(0001) hexagonal close-packed technetium surface, 4.4 Å thick by revPBE -> work function Φ 4.6 eV; vs observed: Tc (P63/mmc): work function 4.58 eV (polycrystal)
antifluorite dilithium oxide by RPBE -> formation energy from the elements -1.8 eV per atom; vs observed: formation enthalpy -142.4 kcal/mol (fluorite type, 298 K)
orthorhombic Li3CrO4 (lithium chromate(V)) (space group Pmn21), F atom occupying an O lattice site (FO) (site 2 of 3), 6.25% F doping by TASK -> maximum local spin moment 1.939 μB
rock-salt ScN (space group Fm-3m), (001) surface, 4.5 Å film by GGA-PBEsol -> mean NN distance 2.119 Å, extent of the slab's atomic coordinates along the surface normal 2.119 Å, minimum interatomic distance 2.119 Å
(010) orthorhombic WMo2 surface (space group Cmmm), 20.0 Å thick by PET-OMAD-S (machine-learned potential) -> surface energy σ 3.3 J/m²
orthorhombic Mo3Al (space group Immm) by EAM (force field) -> lowest zone-centre optic mode frequency (negative when imaginary) 137.1 cm-1
rhombohedral Li2BiSbO6 (space group R3) by SevenNet-l3i5 (machine-learned potential) -> arithmetic mean of the Voigt and Reuss shear moduli 21.11 GPa, VRH Young's modulus 57.35 GPa, maximum zone-centre phonon frequency ω_max of the modelled cell 594.0 cm-1, alloy formation enthalpy from the R-3 parent compounds LiBiO3 and LiSbO3 7.995 meV per atom, Hill-averaged Poisson ratio 0.358, speed of sound (longitudinal, polycrystalline) 4.033 km s⁻¹
(11-20) trigonal InAlSbAs surface (space group P3m1), 10.9 Å thick by r2SCAN+D3(BJ)-ATM -> surface energy σ 0.6 J/m²